First-principles data

ZrSn2S3Se3 [P3m1, #156] by LDA -> calculated smallest direct gap 0.985 eV
Nb3MoRu2 [Cmmm, #65], +0.75% biaxial strain in the (001) plane by SOGGA -> mean atomic volume 15.7 Å³ per atom
ZrPt2S2Te4 [P3m1, #156], at 1.5 GPa by r²SCAN+rVV10 -> mean atomic volume 23.3 Å³ per atom
ScGa2N3 [Imm2, #44] by PBEsol -> ε(0) 11.7